Calculated properties

r²SCAN predicts that F on O's site next to a vacancy of Si in alpha-quartz SiO2 (P3221) (charge -2, C1 symmetry, atom: the defect's F, with 1 Si as neighbours) has an Einstein frequency along the stiffest axis (all other atoms fixed) of 750 cm⁻¹, a second-highest vibrational wavenumber from the single-atom partial Hessian (all other atoms frozen) of 226 cm⁻¹ and an Einstein wavenumber along the softest principal axis (all other atoms fixed) of 221 cm⁻¹.

HSE06 at r²SCAN's lattice gives Al on Si's site next to N on Si's site in diamond cubic Si (Fd-3m) (charge 0, C3v symmetry, atom: the defect's N, with 3 Si and 1 Al as neighbours) a highest single-atom vibrational wavenumber in a 64-site cell with one k-point and all other atoms frozen of 472 cm⁻¹.